Within DFT (r2SCAN), Ga2Cu9Sc (space group R-3m) is found to have an average QTAIM charge of Sc of 1.65 e, an average QTAIM charge of Cu of -0.23 e and an average QTAIM charge of Ga of 0.21 e. ZrBi3Tl3Se8 (space group R-3m) was studied in r2SCAN+rVV10, where its average QTAIM charge of Tl equals 0.58 e, its average QTAIM charge of Bi equals 1.17 e, its average QTAIM charge of Zr equals 2.05 e and its average QTAIM charge of Se equals -0.91 e. Within DFT (r2SCAN), GaV6Si (space group Pm-3) is found to have an average QTAIM charge of V of 0.44 e, an average QTAIM charge of Ga of -1.20 e and an average QTAIM charge of Si of -1.47 e. Within DFT (r2SCAN), PdS2 (space group Pnnm) is found to have an average QTAIM charge of Pd of 0.40 e and an average QTAIM charge of S of -0.20 e. Cu3Ni (space group Imm2) was studied in DFT (r2SCAN), where its average QTAIM charge of Ni equals -0.08 e and its average QTAIM charge of Cu equals 0.03 e. Mg3(TeO3)2Br2 (space group C2/m) was studied in r2SCAN+rVV10, where its average QTAIM charge of Mg equals 1.76 e, its average QTAIM charge of Te equals 2.32 e, its average QTAIM charge of Br equals -0.80 e and its average QTAIM charge of O equals -1.39 e. C14H14N4O6 (space group P-1) was studied in r2SCAN+rVV10, where its average QTAIM charge of C equals 0.62 e, its average QTAIM charge of H equals 0.31 e, its average QTAIM charge of O equals -1.27 e and its average QTAIM charge of N equals -1.37 e. YIn(PO4)2 (space group I-4m2) was studied in DFT (r2SCAN), where its average QTAIM charge of Y equals 2.33 e, its average QTAIM charge of In equals 2.16 e, its average QTAIM charge of P equals 3.88 e and its average QTAIM charge of O equals -1.53 e. Within DFT (r2SCAN), Ga3CoZr2 (space group P63/mmc) is found to have an average QTAIM charge of Zr of 1.21 e, an average QTAIM charge of Co of -0.59 e and an average QTAIM charge of Ga of -0.61 e. Within DFT (r2SCAN), YUC2 (space group R-3m) is found to have an average QTAIM charge of Y of 1.83 e, an average QTAIM charge of U of 2.00 e and an average QTAIM charge of C of -1.92 e. Within r2SCAN+rVV10, Sc3Te4 (space group C2/m) is found to have an average QTAIM charge of Sc of 1.62 e and an average QTAIM charge of Te of -1.21 e. Within DFT (r2SCAN), Ga7IrSr2 (space group P-4m2) is found to have an average QTAIM charge of Sr of 1.37 e, an average QTAIM charge of Ir of -1.24 e and an average QTAIM charge of Ga of -0.21 e. Within DFT (r2SCAN), CmZrO4 (space group R-3m) is found to have an average Bader charge of Cm of 2.35 e, an average QTAIM charge of Zr of 2.71 e and an average QTAIM charge of O of -1.27 e. Within DFT (r2SCAN), Pd8SiP2 (space group C2/m) is found to have an average QTAIM charge of Pd of -0.12 e, an average QTAIM charge of Si of 0.83 e and an average QTAIM charge of P of 0.05 e. Within DFT (r2SCAN), Zn2Rh3La (space group P6/mmm) is found to have an average QTAIM charge of La of 1.62 e, an average QTAIM charge of Rh of -0.67 e and an average QTAIM charge of Zn of 0.19 e. GdVO3 (space group Pc) was studied in r2SCAN+U, where its average QTAIM charge of Gd equals 2.14 e, its average QTAIM charge of V equals 1.93 e and its average QTAIM charge of O equals -1.36 e.